Calculated properties

Crystal	Symmetry	Method	Magnetic moment per atom [μB per atom]
CsLuZn3Se5	R3m	r2SCAN+rVV10	0.00
Ba2TaIrSe6	P-3m1	HSEsol	0.00
Cs3AuPbGe3	Pmm2	r2SCAN+rVV10	0.00
Tl2Lu2SnS5	R3m	r2SCAN+rVV10	0.00
NaCoO2	Pna21	r2SCAN	0.00
Ca2ZnN2	I4/mmm	r2SCAN+rVV10	0.00
ScC8N	Pmma	r2SCAN	0.00
BaPd2GeP	P4/nmm	r2SCAN	0.00